DFT results

| crystal | system | theory | remark | lowest principal value of the static dielectric constant κ | middle eigenvalue of ε$_{static}$ | static relative permittivity ε$_{r}$ (maximum principal value) |
|---|---|---|---|---|---|---|
| a (001) superlattice of perovskite SrTiO3 and BaTiO3 | 2 and 2 cation planes in turn, stress-free, space group Cm, pseudocubic axes a ≤ b, single domain at 0 K and fixed strain | r2SCAN+rVV10 with PBEsol's Born charges and ε∞ | this method missed its lab check; functionals disagree over twofold along one direction; the cell is polar, so this may be a frozen ferroelectric's response; omits the quantum motion that keeps real SrTiO3 non-polar | 52.9 | 113 | 147 |
| perovskite CaTiO3 | (001) film at +3% biaxial strain, space group Pmn21, pseudocubic axes a ≤ b, single domain at 0 K and fixed strain | DFT-PBEsol | the same calculation in r2SCAN+rVV10 missed its lab check; the cell is polar, so this may be a frozen ferroelectric's response; r2SCAN+rVV10 overestimates undoped CaTiO3's permittivity | 36.4 | 48.8 | 58.9 |
| Y-doped rutile TiO$_{2}$ with 2 Y replacing Ti and 1 O vacancy per 8 formula units | lowest arrangement found, (110) film clamped to the lattice of IrO2, space group P1, the ideal rutile cell's axes a ≤ b, single domain at 0 K and fixed strain | DFT (LDA) | the same calculation in r2SCAN+rVV10 missed its lab check; the rutile cell is partly reconstructed; functionals disagree on how polar it is; for one orientation of the dopants; the cell is polar, so this may be a frozen ferroelectric's response; undoped rutile TiO2 comes out much too soft | 16.6 | 30.7 | 51.6 |
| (La, Ta) co-doped anatase TiO$_{2}$ (1 La_Ti + 1 Ta_Ti in 16 f.u.) | lowest arrangement found, stress-free, space group C2, the ideal anatase cell's axes a ≤ b, single domain at 0 K and fixed strain | DFT-PBEsol | the same calculation in r2SCAN+rVV10 missed its lab check; the cell is polar, so this may be a frozen ferroelectric's response | 23.0 | 42.9 | 44.6 |
| Al-doped rutile TiO$_{2}$ with 2 Al replacing Ti and 1 O vacancy per 24 formula units | lowest arrangement found, stress-free, space group Cm, the ideal rutile cell's axes a ≤ b, single domain at 0 K and fixed strain | DFT-PBEsol | the same calculation in r2SCAN+rVV10 missed its lab check; a very soft mode makes the permittivity uncertain along one axis; functionals disagree over twofold along one direction; functionals disagree on whether it's polar; the cell is polar, so this may be a frozen ferroelectric's response; undoped rutile TiO2 comes out much too soft | 159 | 185 | 1310 |
| LaAlO$_{3}$ perovskite | (110) film at +2% biaxial strain, space group C2/c, pseudocubic axes a ≤ b, single domain at 0 K and fixed strain | r2SCAN+rVV10 with PBEsol's Born charges and ε∞ | not checked against measurements | 25.3 | 29.0 | 32.5 |
| perovskite cell of 8 BaTiO$_{3}$ units with 4 of its titanium atoms replaced by tin | one quasi-random cell, stress-free, space group Cc, pseudocubic axes a ≤ b ≤ c, single domain at 0 K and fixed strain | DFT (LDA) | the same calculation in r2SCAN+rVV10 missed its lab check; the cell is polar, so this may be a frozen ferroelectric's response | 29.0 | 30.0 | 33.8 |
| rutile (001) TiO$_{2}$/SiO$_{2}$ SL | 1 and 1 cation planes in turn, stress-free, space group Cmmm, the ideal rutile cell's axes a ≤ b, single domain at 0 K and fixed strain | r2SCAN+rVV10 with PBEsol's Born charges and ε∞ | this method missed its lab check; functionals disagree over twofold along one direction; undoped rutile TiO2 comes out much too soft | 19.1 | 33.5 | 125 |